copper dialuminide (CuAl2) (I4/mcm, #140), P interstitial migration, at the highest saddle for diffusion in three dimensions, P next to 3 Cu and 3 Al, host Al displaced off the lattice sites
functional: DFT (r2SCAN)
minimum P-Cu distance: 2.20 Å
minimum P-Al distance: 2.23 Å
P offset from the closest perfect-lattice Al position (a vacancy): 0.78 Å
jump length λ of the phosphorus atom: 2.99 Å

β-Si3N4(0001) surface with NH2 and NH densities of 6.0 and 6.0 per nm², after 4.0 HCl per nm² were adsorbed, 1.50 nm² cell
functional: r2SCAN+rVV10
remark: from a provisional projection
mean ICOHP in the starting surface of the silicon–nitrogen back bonds that remain intact, surface Si subsequently bonded to 1 added Cl: -8.21 eV
mean ICOHP per intact Si–N back bond in the modified surface, surface Si carrying 1 added Cl: -8.25 eV

indium gallium zinc oxide (InGaZnO4) (P2/m, #10), Cr interstitial migration, with its cations ordered, path: the lowest for long-range travel along one line, charge +3
functional: hybrid DFT (HSE06)
remark: depends on the cell's size; a rival form or path lies close; not checked against measurements
ΔVm (> 0 if the migration barrier rises under compression): -2.9 Å^3

reaction PhEt* + O* → cyclo[C(CHCH3)CHCHCHCHCH]* + OH* on Mo(321), PhEt: ethylbenzene
functional: optB88-vdW//rev-vdW-DF2
remark: the same calculation in rev-vdW-DF2 missed its lab check
activation barrier from reactants adsorbed at infinite separation: 1.16 eV

cyclo[CH(SiI3)CHCHCHCH]/C54-TiSi2(111), Si-terminated
functional: rev-vdW-DF2
adsorption-induced change in zero-point energy: 0.02 eV
net Bader charge of the adsorbate: -1.09 e
ΔWF on adsorption, 1.36 nm² per adsorbate: -0.09 eV
highest unscaled harmonic adsorbate frequency ω_max: 3115 cm-1

wurtzite AlN with Ca on 4.17% of the cation sites and Zr on 4.17% of the cation sites, stress-free, one quasi-random Al44Ca2Zr2N48 cell
functional: DFT-PBEsol
remark: the same calculation in r2SCAN+rVV10 missed its lab check
εxx^∞ (x ⊥ c): 4.81
εzz^∞ (z ∥ c): 5.06

the reaction SiHI2* → SiI2* + H* on Si-terminated CoSi2(111)
functional: rev-vdW-DF2
breaking Si-H bond distance at the TS: 2.29 Å
modulus of the imaginary harmonic frequency of the transition structure on a rigid slab: 108 cm-1
net charge on the adsorbate at the saddle point (Bader partitioning): -0.43 e
ΔZPE‡ (forward): -0.05 eV

180° ferroelectric domain wall lying in the (10-10) plane of wurtzite AlN, the zigzag inversion boundary IDB*, at +2% biaxial strain across the polar axis
functional: r2SCAN+rVV10
remark: not checked against measurements
domain wall formation energy per unit area: 232.1 mJ/m²
DW migration barrier (whole wall, one step): 432.5 mJ/m²
zero-barrier field for rigid domain-wall motion at 0 K: 24 MV/cm
polarisation change across the domain wall: 251.0 μC cm⁻²